First-principles data

gas-phase reaction MoCl2(OH)3 → MoCl(OH)3 + Cl by PBE0-D3(BJ) => bond dissociation enthalpy at 298 K 262.3 kJ/mol, reaction entropy at 298 K and 1 bar 131 J/(mol K)
amorphous indium zinc oxide with an atomic In:Zn ratio of 1:3, O atom (bonded to 1 In and 3 Zn; 3.13 Å from the defect) at interstitial H (charge -1; as H on metal; nearest metals Zn at 1.7 Å, In at 1.9 Å, Zn at 2.6 Å, Zn at 2.8 Å and Zn at 3.2 Å) by r2SCAN meta-GGA (remark: such values missed their lab check; a learned potential made the glass; usually not the lowest form at this charge; the sign means little, as η is near 1) => quadrupole coupling C_Q of ¹⁷O -1.46 MHz, field-gradient asymmetry η 0.97
Al3Ni5 in #65, 0.2 at.% excess Al, with the a axis shorter than b by r²SCAN + dilute-defect thermodynamics (remark: this method missed its lab check on diffusion in compounds; a lower path may exist; a lower form of the defect may exist) => effective activation energy at 300 °C of diffusion by the Ni antisite-vacancy pair, formation plus migration (along a) 4.80 eV
a 3-layer stack of MoSe2 in AbA BcB AbA stacking, sites lettered from the bottom, anions in capitals, doped by two symmetric gates, carriers at 300 K, atoms held fixed, steps are vacuum above minus below, each extrapolated to the plane midway between the outermost atoms by rev-vdW-DF2 (remark: the same calculation in r2SCAN+rVV10 missed its lab check) => electrostatic potential step with 3×10¹³ holes per cm² 0.0 mV, electrostatic potential step with 1×10¹³ holes per cm² 0.0 mV, electrostatic potential step with 0.3×10¹³ holes per cm² 0.0 mV, electrostatic potential step with no carriers 0.0 mV, electrostatic potential step with 0.3×10¹³ electrons per cm² 0.0 mV, electrostatic potential step with 1×10¹³ electrons per cm² 0.0 mV
SiF2(a) → SiF(a) + F(a) on the Si-terminated (10-12) face of NbSi2 by harmonic transition-state theory on r²SCAN+rVV10//rev-vdW-DF2 (remark: the same calculation in rev-vdW-DF2 missed its lab check on barriers) => log10 of the forward rate constant in s⁻¹ (200 °C) 6.9, log10 of the forward rate constant in s⁻¹ (300 °C) 7.8, log10 of the forward rate constant in s⁻¹ (400 °C) 8.5, log10 of the backward rate constant in s⁻¹ (300 °C, per site at unit coverages) 5.5, log10 of the reaction probability per collision from the gas (300 °C) 0.0
CH2CHC(ads) → CHCHC(ads) + H(ads) on Al-terminated γ-TiAl(110) by RPBE//rev-vdW-DF2 (remark: not checked against measurements) => reaction energy (each species adsorbed separately) -0.03 eV
single hydrogen atom at an oxygen vacancy site in amorphous In-Ga-Zn oxide, cation ratio In:Ga:Zn = 1:4:1, Fermi level at the conduction band minimum, against ½O2 and ½H2 by HISS (remark: a learned potential made the glass; not checked against measurements) => standard deviation over sites of the formation energy (charge +1) 0.42 eV
non-crystalline SiO2 with 4.1 surface OH groups per square nanometer, reaction [C4H12NSi]* + Ru(PhEt)(Et-chd) → [C4H12NSi]Ru(PhEt)* + Et-chd (Ru(PhEt)(Et-chd) = (1-ethyl-1,4-cyclohexadiene)(ethylbenzene)ruthenium) at a full inhibitor layer of bis(dimethylamino)dimethylsilane (bound by SiMe2(NMe2)2 + H* → SiC4H12N* + C2H7N; 2.1 per nm²), 1.45 nm² cell, gas at 10 Pa by transition-state theory on r²SCAN+rVV10 (remark: not checked against measurements; a spectator ligand has slipped on or left its metal; from a constrained structure, not a true saddle; one patch of a glass that a learned potential made; the separated products may be too high; the slab has a lower form; the true top may be higher; with estimated vibrations) => log10 of the net rate per site in s⁻¹, ignoring competing reactions (150 °C) -35.1, log10 of the net rate per site in s⁻¹, ignoring competing reactions (250 °C) -28.8, log10 of the net rate per site in s⁻¹, ignoring competing reactions (350 °C) -24.6
amorphous mixed oxide of indium, gallium and zinc in the atomic proportions 1:1:2, In atom (neighbours O at 2.09, 2.12, 2.20, 2.28 and 2.40 Å; nearest metal Zn at 3.21 Å; 2.24 Å from the defect) at an O vacancy (charge +1; the missing O was bonded to 2 In and 1 Ga; nearest metals Ga at 1.8 Å, In at 2.2 Å, In at 2.2 Å, Ga at 3.3 Å and Ga at 3.5 Å) by r2SCAN meta-GGA (remark: not checked against measurements; a learned potential made the glass; it may ionize in a larger cell; this method's Ga and In couplings were 30 to 70% too small in two measured radicals; the isotropic part lacks core polarization; this form is never the stable one in HSE06) => isotropic ¹¹⁵In hyperfine coupling 887 MHz, principal ¹¹⁵In hyperfine value (smallest in size) 858 MHz, principal ¹¹⁵In hyperfine value (middle in size) 863 MHz, principal ¹¹⁵In hyperfine value (largest in size) 942 MHz
dissociative electron capture by gaseous Ta(SH)5 to form the Ta(SH)4⁻ anion and neutral SH by r²SCAN-D4//ωB97X-D3(BJ) (remark: not checked against measurements; a ground state's spin is unsure) => thermochemical threshold energy at 0 K 1.24 eV
the aqueous cleavage of the Si-O bond of Si(OH)3-OSi(OH)3 (a cluster model of SiO2) by H2SO4, 3 further explicit waters, etchant at 1 mol/L, its parts already together, associative path by ωB97M-V/SMD//B3LYP-D4 (remark: this method missed its lab check) => gas-phase electronic part of the Gibbs energy barrier at 25 °C -40.3 kJ/mol, continuum solvation part of the Gibbs energy barrier at 25 °C 35.2 kJ/mol, zero-point part of the Gibbs energy barrier at 25 °C 7.6 kJ/mol, thermal enthalpy part of the Gibbs energy barrier at 25 °C -4.8 kJ/mol, entropic (-TΔS) part of the Gibbs energy barrier at 25 °C 65.9 kJ/mol
Au4In2K in #140, r2SCAN structure by GGA-PBEsol => mean Fermi velocity 9.41 ×10⁵ m/s